Simulation summary

With HSE06 on r²SCAN+rVV10 geometries, we obtain for a vacuum-separated ZrO2 (001) slab containing 6 cation planes and constructed from the non-centrosymmetric orthorhombic structure (space group Pca2_1) (c as the polar axis, each termination takes up 1 HCl per cell of area 27 Å², terminations named for their as-cleaved polarity) (remark: not checked against measurements; the film left that phase as it relaxed, and what it became depends on the search) an excess energy per surface area (mean of both faces, relative to the crystal and free HCl at 0 K) of 0.213 J/m² and an energy relative to the bulk monoclinic (P21/c) phase and free HCl at 0 K of 121.7 meV per cation.